Computed values

Q: What does HSE06 give for trigonal Zr<sub>3</sub>C<sub>2</sub> (space group P-3m1) (remark: without LO-TO splitting)?
A: The highest zone-center phonon frequency is 580 cm⁻¹.

Task: estimate the HSE06 result for triclinic ordered ZnSn<sub>0.75</sub>Ge<sub>0.25</sub>N<sub>2</sub> (space group P1) (external pressure of 15 GPa) (remark: without LO-TO splitting).
Answer: highest zone-center phonon frequency 798 cm⁻¹

Q: What does HSEsol give for YPtAl (space group P-62m) (remark: without LO-TO splitting)?
A: The highest zone-center phonon frequency is 327 cm⁻¹.

Q: What does r²SCAN give for rhombohedral SrVF<sub>6</sub> (space group R-3m) (lattice parameters set to BaVF<sub>6</sub> values) (remark: without LO-TO splitting)?
A: The highest zone-center phonon frequency is 606 cm⁻¹.